First-principles data

Within r²SCAN, niobium at the coincidence-lattice interface of iridium (111) with the titanium-terminated (111) face of TiN (preferred site, area per solute 1.02 nm², surface cell ratio 16:13, relative rotation 13.9°, residual TiN strain 0.8% / 0.8%) (remark: an idealized interface, with no sites tried inside the TiN) is found to have a closest Nb-Ir separation at the solute atom of 2.70 Å, a Bader charge of solute Nb of 1.62 e, a Hirshfeld-partitioned magnetic moment of solute Nb of 0.00 μB and a site volume of the Nb solute from Voronoi tessellation of 14.5 Å³.